DFT results

crystal, symmetry, system, method, remark, result
Li4 O6 Se1 Te1, P1, (2+2) SL, r2SCAN meta-GGA, doubtful: it includes the strain energy of another functional's geometry, formation energy per atom -1.67 eV/atom
Pt1 S1 Se1, -, "two-dimensional (2D) nanosheet, 2L, θ = 180°, Se atop S", HSE06 hybrid DFT, doubtful, ionisation energy 6.88 eV
2H-CuScO2, -, -, GGA-PBEsol, -, formation energy per atom -2.44 eV/atom
Ir1 Mo6 Pt1, P-4m2, (2+2) SL, GGA-PBE, -, formation energy per atom -0.11 eV/atom
Cu6GaSn, P-6m2, 1 + 1 superlattice, GGA-PBE, -, calculated energy gap 0.00 eV
Al1 La2 O6 Sc1, P4/mmm, (1+1) SL, GGA-PBE, -, atomic volume 12.3 Å3/atom
EuIn2SiGe, P4mm, 1 + 1 superlattice, PET-OMat-S (machine-learned potential), -, formation energy per atom -0.08 eV/atom
Pb4 S1 Se2 Te1, P4mm, (1+1) SL, revPBE, -, orientationally averaged effective hole mass (harmonic average) 0.207 mₑ